Calculated properties

Q: What does r2SCAN give for InNiSm [P$\bar{6}$2m, #189]?
A: The formation energy from the elements is -0.53 eV atom⁻¹.

Q: What does r2SCAN give for Al$_{2}$Ni$_{9}$Sn [P4/mmm, #123]?
A: The maximum ρλ over the transport axes is 19.9 ×10⁻¹⁶ Ω m² and the transport spin polarization P$_{t}$ is 16 %.

Q: What does r2SCAN give for Dy2Mo3Si4 [P21/c]?
A: The electronic DOS at the Fermi energy is 0.33 per eV per atom.

Task: estimate the r2SCAN result for ZnTeF6 [R-3].
Answer: average partial charge on zinc by Bader partitioning 1.56 e, average partial charge on tellurium by Bader partitioning 2.80 e and average partial charge on fluorine by Bader partitioning -0.73 e

Q: What does r2SCAN give for MgSnSiO5 [C2/c]?
A: The hole mass 13° off [101] is 1.5 m_e, the effective mass of holes in the b direction is 3.6 m_e and the hole mass 7° off [10$\bar{1}$] is 4.8 m_e.

Q: What does r2SCAN give for LuNaO$_{8}$S$_{2}$ [P2$_{1}$/m, #11]?
A: The m*$_{DOS}$ (electrons) is 4.0 m_e, the conduction band effective density of states N$_{c}$ at 300 K is 2e+20 cm^-3, the energy difference between the first and second conduction bands is 0.00 eV, the valence-band hole effective mass is 5.1 m_e, the DOS effective mass m*$_{DOS}$ (holes) is 12 m_e and the effective DOS N$_{v}$ (T = 300 K) is 9.8e+20 cm^-3.

Task: estimate the r2SCAN result for Li2RhF6 [P42/mnm].
Answer: magnetic moment per atom 0.11 μB per atom

Q: What does r2SCAN+U+rVV10 give for AsI$_{6}$KV [P312, #149]?
A: The cell volume per atom is 39.0 Å³/atom.

Q: What does r2SCAN+rVV10 give for AsHO$_{5}$Te [P2$_{1}$/c, #14]?
A: The electron m* (∥ b) is 0.38 m_e, the electron effective mass along a direction 21° from [100] is 1.4 m_e and the effective mass m$_{n}$* for electrons 9° away from [101] is 6.1 m_e.

Task: estimate the r2SCAN result for CFePtY$_{2}$ [P4/mmm, #123].
Answer: largest local spin moment inside an integration sphere 1.99 μB

Task: estimate the HSE06 result for ClCuO$_{2}$Ra$_{2}$ [R$\bar{3}$m, #166].
Answer: computed E$_{g}$ 3.55 eV

Task: estimate the r2SCAN result for Ag$_{2}$Ba$_{4}$Pd [C2/m, #12].
Answer: 44 component of the elastic stiffness tensor in Voigt notation 14.0 GPa, 55 component of the elastic stiffness tensor in Voigt notation 11.3 GPa, 66 component of the elastic stiffness tensor in Voigt notation 11.2 GPa, 15 component of the elastic stiffness tensor in Voigt notation -1.7 GPa, 25 component of the elastic stiffness tensor in Voigt notation 0.9 GPa and 35 component of the elastic stiffness tensor in Voigt notation -1.3 GPa